Calculated properties

bare bixbyite Y2O3(111), reaction YCl3* + THF(g) → YCl3(THF)* at a top Y atom (originally bonded to 5 O), 1.94 nm² cell / rev-vdW-DF2//r2SCAN+rVV10 (remark: not checked against measurements; a state may be metastable) / reaction energy of the ligand's uptake: -0.39 eV
amorphous mixed oxide of indium, gallium and zinc in the atomic proportions 1:1:4, In atom (bonded to 4 O; 3.63 Å from the defect) at an O vacancy (charge +2; the missing O was bonded to 1 In, 1 Ga and 2 Zn; nearest metals Zn at 2.6 Å, In at 2.6 Å, Ga at 2.7 Å, Zn at 2.8 Å and Ga at 3.2 Å) / DFT (r2SCAN) (remark: not checked against measurements; a learned potential made the glass; without the cell's charged background, about 0.2 eV higher per unit of positive charge; with the core hole its sign may differ) / initial-state In 1s binding-energy shift (relative to its element's mean in the defect-free film): 0.52 eV / initial-state In 1s binding-energy shift (relative to the same atom without the defect): -0.01 eV